Simulation summary

In5GaN3As3 (#156), at p = 10 GPa
functional: PBEsol
calculated bandgap: 0.00 eV

P4SO6 (P21/c), at 2 GPa
functional: RS-DDH
calculated bandgap: 5.07 eV

Sc5As4Te (#71)
functional: vdW-DF
calculated bandgap: 0.00 eV

Sc2GeN (P63/mmc)
functional: PBEsol
calculated bandgap: 0.00 eV

SiSn (#164)
functional: M06-SX
remark: doubtful
calculated bandgap: 0.78 eV

Ba2InGaO5 (#8), (001) plane strained biaxially by +0.5%
functional: HSE06
calculated bandgap: 3.45 eV

Mg2Zn3Te2O3 (#1)
functional: PBEsol
calculated bandgap: 0.54 eV

Pb3SnZnTe5 (#160)
functional: LDA
calculated bandgap: 0.00 eV

HfTi3Sn2 (P-3m1), P-3m1 order with 57% unlike pairs
functional: HLE17
calculated bandgap: 0.00 eV

MnMo5 (Cmmm)
functional: WC
remark: not the ground state
calculated bandgap: 0.00 eV

Mg2CdSn3O6 (#8), shear strain of +4.5% between the [100] and [010] directions
functional: HSE06+D3
calculated bandgap: 2.48 eV

LaPdIn (#187)
functional: r²SCAN
calculated bandgap: 0.00 eV

Mo3MnAl2C2 (P3m1)
functional: r²SCAN
calculated bandgap: 0.00 eV

InGa2P2Sb (Imm2), +1.5% biaxial strain in the (010) plane, other dimensions held
functional: PBEsol
calculated bandgap: 0.00 eV

GeSi7C2 (#44), at p = 1.5 GPa
functional: HSE06
calculated bandgap: 0.00 eV

TaPd (#129), (001) plane strained biaxially by +3%
functional: HSE06
calculated bandgap: 0.00 eV